DFT results

| compound | symmetry | theory | theoretical largest energy gap near the Fermi level [eV] | theoretical energy separation between the highest filled and lowest empty states [eV] |
|---|---|---|---|---|
| lead zinc oxide Pb2ZnO3 | P4mm | SCAN | 1.802 | 1.802 |